DFT results

Sc2Pd12Ge7 (space group P-6) | DFT-r2SCAN | partial DOS of Sc 3d states at EF per eV and Sc atom 0.83 | partial DOS of Pd 4d states at EF per eV and Pd atom 0.15 | partial DOS of Ge 4s states at EF per eV and Ge atom 0.033 | partial DOS of Ge 4p states at EF per eV and Ge atom 0.27
Hf2Fe3Ru (space group P63/mmc) | DFT-r2SCAN | partial DOS of Hf 5d states at EF per eV and Hf atom 0.41 | partial DOS of Fe 3d states at EF per eV and Fe atom 0.50 | partial DOS of Ru 4d states at EF per eV and Ru atom 0.48
CsLiAm2O4 (space group Cmcm) | DFT-r2SCAN | partial DOS of Am 6d states at EF per eV and Am atom 0.041 | partial DOS of Am 5f states at EF per eV and Am atom 0.77 | partial DOS of O 2p states at EF per eV and O atom 0.053
YScC (space group C2/m) | r2SCAN+rVV10 | partial DOS of Y 4d states at EF per eV and Y atom 0.65 | partial DOS of Sc 3d states at EF per eV and Sc atom 0.50 | partial DOS of C 2p states at EF per eV and C atom 0.053
FePt3Zn (space group C2/c) | DFT-r2SCAN | partial DOS of Fe 3d states at EF per eV and Fe atom 0.54 | partial DOS of Pt 5d states at EF per eV and Pt atom 0.37 | partial DOS of Zn 3d states at EF per eV and Zn atom 0.010
titanium digermanide (space group Cmcm) | DFT-r2SCAN | partial DOS of Ti 3d states at EF per eV and Ti atom 0.59 | partial DOS of Ge 4s states at EF per eV and Ge atom 0.011 | partial DOS of Ge 4p states at EF per eV and Ge atom 0.076
La2VAgN (space group P4/mmm) | DFT-r2SCAN | partial DOS of La 5d states at EF per eV and La atom 0.60 | partial DOS of La 4f states at EF per eV and La atom 0.065 | partial DOS of V 3d states at EF per eV and V atom 0.54 | partial DOS of Ag 4d states at EF per eV and Ag atom 0.073 | partial DOS of N 2p states at EF per eV and N atom 0.030
La5Ga2P (space group Pnma) | DFT-r2SCAN | partial DOS of La 5d states at EF per eV and La atom 0.75 | partial DOS of La 4f states at EF per eV and La atom 0.083 | partial DOS of Ga 4s states at EF per eV and Ga atom 0.026 | partial DOS of Ga 4p states at EF per eV and Ga atom 0.60 | partial DOS of P 3p states at EF per eV and P atom 0.073
La3Pd7Au2 (space group R-3m) | DFT-r2SCAN | partial DOS of La 5d states at EF per eV and La atom 0.65 | partial DOS of La 4f states at EF per eV and La atom 0.077 | partial DOS of Pd 4d states at EF per eV and Pd atom 0.20 | partial DOS of Au 5d states at EF per eV and Au atom 0.074
ZrPdZn4 (space group P6/mmm) | DFT-r2SCAN | partial DOS of Zr 4d states at EF per eV and Zr atom 0.77 | partial DOS of Pd 4d states at EF per eV and Pd atom 0.18 | partial DOS of Zn 3d states at EF per eV and Zn atom 0.007
Ti5Al11 (space group P4mm) | DFT-r2SCAN | partial DOS of Ti 3d states at EF per eV and Ti atom 0.88 | partial DOS of Al 3p states at EF per eV and Al atom 0.11
NaYPd6O8 (space group Pm-3) | DFT-r2SCAN | partial DOS of Y 4d states at EF per eV and Y atom 0.004 | partial DOS of Pd 4d states at EF per eV and Pd atom 0.28 | partial DOS of O 2p states at EF per eV and O atom 0.053
Y3AgGa2 (space group P-3m1) | DFT-r2SCAN | partial DOS of Y 4d states at EF per eV and Y atom 0.79 | partial DOS of Ag 4d states at EF per eV and Ag atom 0.089 | partial DOS of Ga 4s states at EF per eV and Ga atom 0.029 | partial DOS of Ga 4p states at EF per eV and Ga atom 0.27
CaLaAl (space group R-3m) | DFT-r2SCAN | partial DOS of Ca 3d states at EF per eV and Ca atom 0.13 | partial DOS of La 5d states at EF per eV and La atom 0.20 | partial DOS of La 4f states at EF per eV and La atom 0.009 | partial DOS of Al 3p states at EF per eV and Al atom 0.037
MoCrRuPt (space group Pmmm) | DFT-r2SCAN | partial DOS of Mo 4d states at EF per eV and Mo atom 0.78 | partial DOS of Cr 3d states at EF per eV and Cr atom 0.82 | partial DOS of Ru 4d states at EF per eV and Ru atom 0.71 | partial DOS of Pt 5d states at EF per eV and Pt atom 0.22
CuGe2As3 (space group Cc) | DFT-r2SCAN | partial DOS of Cu 3d states at EF per eV and Cu atom 0.024 | partial DOS of Ge 4s states at EF per eV and Ge atom 0.007 | partial DOS of Ge 4p states at EF per eV and Ge atom 0.009 | partial DOS of As 4s states at EF per eV and As atom 0.003 | partial DOS of As 4p states at EF per eV and As atom 0.032
BaRhIn2 (space group Cmcm) | DFT-r2SCAN | partial DOS of Ba 5d states at EF per eV and Ba atom 0.30 | partial DOS of Rh 4d states at EF per eV and Rh atom 0.45 | partial DOS of In 5s states at EF per eV and In atom 0.044 | partial DOS of In 5p states at EF per eV and In atom 0.42
Ti6SnN (space group R-3m) | DFT-r2SCAN | partial DOS of Ti 3d states at EF per eV and Ti atom 0.57 | partial DOS of Sn 5s states at EF per eV and Sn atom 0.004 | partial DOS of Sn 5p states at EF per eV and Sn atom 0.051 | partial DOS of N 2p states at EF per eV and N atom 0.031
SrCuZnSi2 (space group I-4m2) | DFT-r2SCAN | partial DOS of Sr 4d states at EF per eV and Sr atom 0.28 | partial DOS of Cu 3d states at EF per eV and Cu atom 0.10 | partial DOS of Zn 3d states at EF per eV and Zn atom 0.013 | partial DOS of Si 3p states at EF per eV and Si atom 0.31
V4Cr2Zn3C3 (space group C2/c) | DFT-r2SCAN | partial DOS of V 3d states at EF per eV and V atom 0.57 | partial DOS of Cr 3d states at EF per eV and Cr atom 0.59 | partial DOS of Zn 3d states at EF per eV and Zn atom 0.009 | partial DOS of C 2p states at EF per eV and C atom 0.044
Rh2Cu (space group P-3m1) | DFT-r2SCAN | partial DOS of Rh 4d states at EF per eV and Rh atom 1.26 | partial DOS of Cu 3d states at EF per eV and Cu atom 0.27
Y2RhIr3Si4 (space group P-4m2) | DFT-r2SCAN | partial DOS of Y 4d states at EF per eV and Y atom 0.59 | partial DOS of Rh 4d states at EF per eV and Rh atom 0.33 | partial DOS of Ir 5d states at EF per eV and Ir atom 0.31 | partial DOS of Si 3p states at EF per eV and Si atom 0.20
La2IrGa3 (space group Fmmm) | DFT-r2SCAN | partial DOS of La 5d states at EF per eV and La atom 0.65 | partial DOS of La 4f states at EF per eV and La atom 0.10 | partial DOS of Ir 5d states at EF per eV and Ir atom 0.57 | partial DOS of Ga 4s states at EF per eV and Ga atom 0.027 | partial DOS of Ga 4p states at EF per eV and Ga atom 0.53
Rh2Cu3Zn3 (space group Pmmm) | DFT-r2SCAN | partial DOS of Rh 4d states at EF per eV and Rh atom 0.49 | partial DOS of Cu 3d states at EF per eV and Cu atom 0.068 | partial DOS of Zn 3d states at EF per eV and Zn atom 0.007
Cu3Ni3S8 (space group R-3m) | DFT-r2SCAN | partial DOS of Cu 3d states at EF per eV and Cu atom 0.41 | partial DOS of Ni 3d states at EF per eV and Ni atom 0.45 | partial DOS of S 3p states at EF per eV and S atom 0.55
Mg2MnPd4Sb (space group R-3m) | DFT-r2SCAN | partial DOS of Mn 3d states at EF per eV and Mn atom 0.21 | partial DOS of Pd 4d states at EF per eV and Pd atom 0.16 | partial DOS of Sb 5s states at EF per eV and Sb atom 0.087 | partial DOS of Sb 5p states at EF per eV and Sb atom 0.36
GaZr4N3 (space group P63/mmc) | DFT-r2SCAN | partial DOS of Ga 4s states at EF per eV and Ga atom 0.024 | partial DOS of Ga 4p states at EF per eV and Ga atom 0.15 | partial DOS of Zr 4d states at EF per eV and Zr atom 0.38 | partial DOS of N 2p states at EF per eV and N atom 0.061
Ca8PtAg2 (space group C2/m) | DFT-r2SCAN | partial DOS of Ca 3d states at EF per eV and Ca atom 0.71 | partial DOS of Pt 5d states at EF per eV and Pt atom 0.10 | partial DOS of Ag 4d states at EF per eV and Ag atom 0.035
Ba3Pd2Sb3 (space group Cmcm) | r2SCAN+rVV10 | partial DOS of Ba 5d states at EF per eV and Ba atom 0.13 | partial DOS of Pd 4d states at EF per eV and Pd atom 0.20 | partial DOS of Sb 5s states at EF per eV and Sb atom 0.009 | partial DOS of Sb 5p states at EF per eV and Sb atom 0.30
La2CuPN (space group P21/m) | DFT-r2SCAN | partial DOS of La 5d states at EF per eV and La atom 0.81 | partial DOS of La 4f states at EF per eV and La atom 0.058 | partial DOS of Cu 3d states at EF per eV and Cu atom 0.074 | partial DOS of P 3p states at EF per eV and P atom 0.058 | partial DOS of N 2p states at EF per eV and N atom 0.085
CuAsBr (space group R-3m) | r2SCAN+rVV10 | partial DOS of Cu 3d states at EF per eV and Cu atom 0.032 | partial DOS of As 4s states at EF per eV and As atom 0.007 | partial DOS of As 4p states at EF per eV and As atom 0.030 | partial DOS of Br 4p states at EF per eV and Br atom 0.028
Sc5Ir2 (space group C2/c) | DFT-r2SCAN | partial DOS of Sc 3d states at EF per eV and Sc atom 0.92 | partial DOS of Ir 5d states at EF per eV and Ir atom 0.13